Simulation summary

compound, symmetry, case, method, remark, surface energy [J/m²]
W2GeSi3, Pmma, (001) surface, r²SCAN, -, 1.89
VTe4 (332), No. 124, -, r2SCAN+rVV10, perhaps lowered by a distortion, 0.35